DFT results

harmonic transition-state theory on optB88-vdW//rev-vdW-DF2 run on scission of CH3CHO* into CH3CO* and H* on the (011) face of IrSi terminated by Si (axes b < a < c) (remark: the same calculation in rev-vdW-DF2 missed its lab check on barriers) finished: log10 of the forward rate constant in s⁻¹ at 200 °C = 7.8, log10 of the forward rate constant in s⁻¹ at 300 °C = 8.8, log10 of the forward rate constant in s⁻¹ at 400 °C = 9.4, log₁₀(k_−1/s⁻¹), reverse step, per site with θ = 1 for each reacting adsorbate, T = 300 °C = 7.2, log10 of the fraction of gas-phase collisions with the surface that lead to reaction at 300 °C = 0.0
harmonic transition-state theory on RPBE//rev-vdW-DF2 run on reaction Ru(cymene)(chd)* → Ru(cymene)* + chd* on Ru(0001), chd: 1,3-cyclohexadiene, cymene: p-cymene (remark: the path may rise further; only an estimate, as no saddle converged; the reactant is unbound in this method, so this means little) finished: log10 of the forward rate constant in s⁻¹ at 200 °C = 5.5, log10 of the forward rate constant in s⁻¹ at 300 °C = 6.8, log10 of the forward rate constant in s⁻¹ at 400 °C = 7.7
harmonic transition-state theory on r2SCAN+rVV10//rev-vdW-DF2 run on surface dissociation step CH3NHCH2CH2* + * → CH3NHCH2CH* + H* on Ni/Si-terminated NiSi(111) (remark: the same calculation in rev-vdW-DF2 missed its lab check on barriers) finished: log10 of the forward rate constant in s⁻¹ at 200 °C = -2.6, log10 of the forward rate constant in s⁻¹ at 300 °C = 0.1, log10 of the forward rate constant in s⁻¹ at 400 °C = 2.1, log₁₀(k_−1/s⁻¹), reverse step, per site with θ = 1 for each reacting adsorbate, T = 300 °C = -3.7
harmonic transition-state theory on optB88-vdW//rev-vdW-DF2 run on reaction (MeCp)* → cyclo[C(CH2)CHCHCHCH]* + H* on Al/Sc-terminated Al3Sc(111) (remark: the same calculation in rev-vdW-DF2 missed its lab check on barriers) finished: log10 of the forward rate constant in s⁻¹ at 200 °C = 0.2, log10 of the forward rate constant in s⁻¹ at 300 °C = 2.4, log10 of the forward rate constant in s⁻¹ at 400 °C = 3.9, log₁₀(k_−1/s⁻¹), reverse step, per site with θ = 1 for each reacting adsorbate, T = 300 °C = 2.6
harmonic transition-state theory on r2SCAN+rVV10//rev-vdW-DF2 run on the reaction AlI3* → AlI2* + I* on Al/Co-terminated CoAl(110) (remark: the same calculation in rev-vdW-DF2 missed its lab check on barriers; an adsorbate has partly split; it probably has a faster way to split; the slab's lower magnetic state isn't used) finished: log10 of the forward rate constant in s⁻¹ at 200 °C = 10.4, log10 of the forward rate constant in s⁻¹ at 300 °C = 10.7, log10 of the forward rate constant in s⁻¹ at 400 °C = 11.0
harmonic transition-state theory on rev-vdW-DF2 run on MoBr4* dissociation to MoBr3* and Br* on Mo/Si-terminated t-MoSi2(110) (remark: this method missed its lab check on barriers) finished: log10 of the forward rate constant in s⁻¹ at 200 °C = 7.3, log10 of the forward rate constant in s⁻¹ at 300 °C = 8.3, log10 of the forward rate constant in s⁻¹ at 400 °C = 9.0, log₁₀(k_−1/s⁻¹), reverse step, per site with θ = 1 for each reacting adsorbate, T = 300 °C = 10.8, log10 of the fraction of gas-phase collisions with the surface that lead to reaction at 300 °C = 0.0
harmonic transition-state theory on RPBE//rev-vdW-DF2 run on HCOOH(a) → HCO(a) + OH(a) on Rh(111) precovered with 6.0 × 10¹⁴ CO/cm², surface cell area 1.01 nm² (remark: the barrier may be too high, as the path starts above the reactants' lowest state) finished: log10 of the forward rate constant in s⁻¹ at 200 °C = 1.0, log10 of the forward rate constant in s⁻¹ at 300 °C = 2.9, log10 of the forward rate constant in s⁻¹ at 400 °C = 4.2, log₁₀(k_−1/s⁻¹), reverse step, per site with θ = 1 for each reacting adsorbate, T = 300 °C = 8.6
harmonic transition-state theory on r2SCAN+rVV10//rev-vdW-DF2 run on the reaction BH* → B* + H* on Mo(110) (remark: the same calculation in rev-vdW-DF2 missed its lab check on barriers) finished: log10 of the forward rate constant in s⁻¹ at 200 °C = 9.3, log10 of the forward rate constant in s⁻¹ at 300 °C = 9.9, log10 of the forward rate constant in s⁻¹ at 400 °C = 10.3, log₁₀(k_−1/s⁻¹), reverse step, per site with θ = 1 for each reacting adsorbate, T = 300 °C = 9.2